MACE-MPA-0 (machine-learned potential) run on CaGeSi [R3m, No. 160] finished: elastic constant C44 = 40.08 GPa, Poisson's ratio (Hill average) = 0.240, longitudinal speed of sound in a polycrystal = 5.903 km/s, transverse speed of sound in a polycrystal = 3.451 km/s, elastic Debye temperature = 402.1 K
DFT-PBEsol run on rutile HfO2 [P4_2/mnm, No. 136], neutral missing O atom, cell size N_atoms = 24 finished: mean outward shift of the defect site's first shell of neighbours = -0.015 Å, largest shift of a host atom = 0.049 Å
DFT-r2SCAN run on Al5AsGaP5 [Pmm2, No. 25], neutral P antisite on the Al site (next to 1 As and 3 P), cell size N_atoms = 24 finished: largest spin moment on one atom = 0.009 μB
DFT-r2SCAN run on Fe3Ge [Pm-3m] finished: magnetic moment = 1.9 μB/atom [observed: saturation moment per atom = 1.65 μB (cubic)]
MACE-MPA-0 (machine-learned potential) run on AsGa3InPSb2 [Cm, No. 8], (010) facet, 8.4 Å thick film finished: surface energy = 0.4 J/m2
DFT-r2SCAN run on AgCrTe2 [R3m], (11-20) surface, 6.2 Å film finished: magnetic moment = 0.8 μB/atom
DFT-PBE run on MgZnSe2 [R3m] finished: bulk modulus = 50 GPa
DFT-PBE run on Ga3P2As [I-4m2], (100) surface, 7.8 Å film (remark: doubtful: it includes the strain energy of another functional's geometry) finished: surface energy = 0.7 J/m2
DFT-PBE run on HgMgSeTe [Cm, No. 8] finished: volume = 32 Å³/atom
DFT-PBEsol run on β-N4Si3, O at the N position (site 1 of 2), 6.25% O-doped (remark: doubtful) finished: net spin moment of the cell = 0.098 μB, largest spin moment on one atom = 0.009 μB
DFT (LDA) run on Sb3GaSe4Te2 [Cm], sheet, 1 layer (remark: doubtful) finished: electron affinity = 4.9 eV
DFT (LDA) run on PbSSnTe [R3m, No. 160] (remark: without LO-TO splitting) finished: highest zone-center phonon = 166 cm-1
HSE06@PBE run on MgZn5S3Se3 [P3m1], neutral Se vacancy (site 3 of 3), 36-atom cell (remark: doubtful: the step to a band edge, which was taken from another method's bands, may not hold here) finished: calculated widest gap near the Fermi level = 2.674 eV, calculated gap between filled and empty levels = 2.674 eV
DFT-HSE06 run on AlGaPSb [Cm, No. 8] finished: calculated band gap = 1.2 eV
PBE+D3 run on orthorhombic BiF3, (010) facet, 3.6 Å thick film finished: electron affinity = 4.3 eV
HSEsol run on HgSO4 [Pmn21], (100) surface, 6.6 Å film finished: calculated smallest direct gap = 3.802 eV
RPBE run on AlInN5Sc3 [I4mm, No. 107], (110) facet, 8.8 Å thick film finished: ionization potential = 3.4 eV
DFT-PBEsol run on Cu2Hf3Zr [Cm, No. 8] finished: mean distance from Zr to its 4 nearest neighbours = 2.801 Å, mean distance from Hf to its 4 nearest neighbours = 2.757 Å
DFT-PBE run on Ca2O4Sn [Pbam, No. 55], (010) facet, 14.5 Å thick film (remark: doubtful: it includes the strain energy of another functional's geometry) finished: surface energy = 1.3 J/m2
DFT-PBE run on WMo [Cmmm], (100) surface, 6.4 Å film finished: mean distance to the nearest neighbour = 2.608 Å, distance between the film's outermost nuclei = 4.442 Å, shortest distance between two atoms = 2.602 Å
DFT-PBEsol run on MoSi2-type AlAu2, (001) facet, 8.8 Å thick film finished: mean distance to the nearest neighbour = 2.723 Å, shortest distance between two atoms = 2.684 Å
DFT-PBEsol run on FeMo [Pm-3m, No. 221] finished: magnetic moment = 0.9 μB/atom
DFT-PBEsol run on CoNiSi2 [Pmc2_1, No. 26] finished: formation energy = -0.6 eV/atom
PET-OMat-S (machine-learned potential) run on Ag4AuBi [C2, No. 5] finished: bulk modulus = 76 GPa